Calculated properties

| Formula | Symmetry | Method | Remark | Result |
|---|---|---|---|---|
| tetragonal Ca₂PdH₄ | I4/mmm | r2SCAN meta-GGA | - | hole mass (harmonic mean over directions) 0.790 m_e |
| rhombohedral Lu₄Al₃N₇ | R3m | r2SCAN meta-GGA | - | hole mass (harmonic mean over directions) 0.390 m_e; shear modulus (Hill average) 128.3 GPa; Young's modulus (Hill average) 319.6 GPa; elastic constant C11 390.6 GPa; elastic constant C12 139.0 GPa |
| monoclinic K₂HgBr₃Cl | Cm | DFT-LDA | doubtful: it relaxed to a cell whose proportions differ from the given one's by over 8% | hole mass (harmonic mean over directions) 0.824 m_e |
| orthorhombic CsH₂SI | Pmma | r2SCAN meta-GGA | - | hole mass (harmonic mean over directions) 1.556 m_e |
| orthorhombic Zn₅STe₄ | Imm2 | PBEsol+D3 | - | hole mass (harmonic mean over directions) 0.365 m_e |
| rhombohedral Mg₃Zn₄Te₇ | R3m | TASK | - | hole mass (harmonic mean over directions) 0.418 m_e |
| CsNaLi2Te2 | P4mm | DFT (PBEsol) | - | hole mass (harmonic mean over directions) 0.708 m_e; shear modulus (Hill average) 6.73 GPa; Young's modulus (Hill average) 17.77 GPa; elastic constant C11 38.25 GPa; elastic constant C12 2.86 GPa |
| trigonal K₃LuBi₂O₈ | P3̄m1 | r2SCAN meta-GGA | - | hole mass (harmonic mean over directions) 0.927 m_e |
| rhombohedral Co₄P₄Se₃S | R3 | HLE16 | - | hole mass (harmonic mean over directions) 0.400 m_e |
| MgCd2HgS2Se2 | Pm | HSEsol+SOC | - | hole mass (harmonic mean over directions) 0.321 m_e; highest zone-centre vibration of the computed cell 339.5 cm⁻¹; energy of mixing from Cd3HgS2Se2 and Mg3HgS2Se2 in the Pmm2 structure 0.378 meV/atom |
| monoclinic KTl₂InF₄ | Pm | MS0 | - | hole mass (harmonic mean over directions) 1.912 m_e |
| SrMgO4 | C2 | r2SCAN+D3(BJ)-ATM | - | hole mass (harmonic mean over directions) 1.831 m_e |